Calculated properties

1. amorphous SiO2 with a surface OH density of 4.1 nm⁻², band of the O-H stretch of OH bonded to Hf (one mode per cell) at the reacting site after the step (O)2HfCl2* + H2O → (O)2HfCl(OH)* + HCl (earlier: HfCl4 binds at O-H and loses Cl as HCl, then the grafted group loses Cl as HCl to another O-H), 1.5 nm² surface cell: r2SCAN+rVV10 (remark: not checked against measurements; one small patch, and a learned potential made the glass; the product may have lower forms) infrared intensity (per cell, field normal to the surface) 74 km/mol